| crystal | case | theory | remark | result |
|---|---|---|---|---|
| wurtzite Al0.67Sc0.33N with 8.33% Hf on the cation sublattice and 8.33% C on the anion sublattice | single-domain, fully relaxed Al28Sc16Hf4C4N44 supercell, one special quasi-random structure | r2SCAN+rVV10 | not checked against measurements | elastic stiffness constant C11 297 GPa; elastic stiffness constant C12 159 GPa; elastic stiffness constant C13 134 GPa; elastic stiffness constant C33 182 GPa; elastic stiffness constant C44 110 GPa |
| vapor-phase ligand metathesis of HfH3(CH3O) with AlH3 giving HfH4 and AlH2(CH3O) | - | ωB97M-V//ωB97X-D3(BJ) | - | Eckart tunneling correction factor for the highest transition state at 100 °C 1; Eckart tunneling correction factor for the highest transition state at 200 °C 1; Eckart tunneling correction factor for the highest transition state at 300 °C 1; Eckart tunneling correction factor for the highest transition state at 400 °C 1 |